First-principles data

LaRhAuGa2 in P4/nmm by DFT-HSE06 => computed VBM–CBM gap 0.00 eV
Rb2MnCl6 in Fm-3m, tetrahedral spin order by DFT (LDA) => computed VBM–CBM gap 1.20 eV
C14 TaCo2 by DFT-r2SCAN => a-axis lattice constant 4.711 Å, c-axis lattice parameter 7.707 Å, volumetric mass density 13.40 g/cc, avg. NN distance rNN 2.482 Å, shortest Co nearest-neighbour distance 2.346 Å, first-shell Co bond distance (max.) 2.365 Å; vs expt.: a = 4.797, c = 7.827 Å (α, MgZn2 type, X-ray diffraction); TaCo2 (α, MgZn2 type, P63/mmc): density = 12.73 g/cm³ (X-ray density, X-ray diffraction)
Ti2NiCd5 in I4/mmm by DFT-HSE06 => DOS within ~0.2 eV of EF 0.552 states/eV per atom
Ti2BiAs in R-3m, cell parameters taken from Zr2BiAs by PET-MAD-S 1.6 (machine-learned potential) => bulk modulus B 51 GPa
Ag4Co3IrTe8 in R-3m, ε_biax = -3% in the (0001) plane by DFT-HSE06 => mean atomic volume 24.6 Å³ per atom
Fe6O in P-31m by DFT-PBEsol => net magnetic moment μ 2.03 μ_B/atom
MoRu6Co3 in P3m1, ε_biax = +3% in the (10-10) plane by SevenNet-l3i5 (machine-learned potential) => strain energy 26.73 meV atom⁻¹, half-trace of the in-plane stress tensor (compression negative) 7.611 GPa
Sc4AlSeS2 in P2/m by DFT-r2SCAN => mean atomic volume 19.5 Å³ per atom
NiCuAl2 in P4/mmm, ε_biax = +1% in the (001) plane by DFT-r2SCAN => perpendicular strain ε⊥ along the (001) normal -1.202 %
FeNb2S6 in Cm, -0.8% uniaxial strain along [010] by rVV10 => strain energy 0.508 meV atom⁻¹, uniaxial normal stress (compression negative) -1.090 GPa
AgAuCu4 in C2/m, -1.5% uniaxial strain along [010], other dimensions held by DFT (LDA) => DOS within ~0.4 eV of EF 0.270 states/eV per atom